Crystal	Symmetry	Case	Functional	Remark	Result
o-HfO2	Pca21, no. 29	silicon–titanium defect pair (Si_Hf–Ti_Hf), charge -3, spin 3/2, about C1 symmetry, nucleus: Ti with 7 O at 2.19 to 2.40 Å, part of the defect and with the most spin	PBEsol on HSE06 geometries	a state with opposed spins is lower; the ground state is unsure; the electron may be partly the host's own	net spin on the atom (in its Voronoi cell) 1.479 electrons
rock salt AlN with Nd on 4.17% of the cation sites	-	stress-free, one quasi-random Al46Nd2N48 cell	HSE06 on r2SCAN+rVV10 geometries	the same calculation in r2SCAN+rVV10 missed its lab check	energy relative to the wurtzite phase 389.0 meV per formula unit